First-principles data

According to DFT (r2SCAN), Ag2BeSiTe4 (No. 82) has a lattice thermal conductivity in r2SCAN at 300 K in the best direction of 1.65 W/(m K). According to DFT (r2SCAN), BiAl(BO3)2 (No. 5) has a lattice thermal conductivity in r2SCAN at 300 K in the best direction of 3.89 W/(m K).